Rb3NaCr2O8 (P-3m1) by HSE -> HSE06 birefringence at 193 nm 0.201, HSE06 refractive index at 193 nm 2.10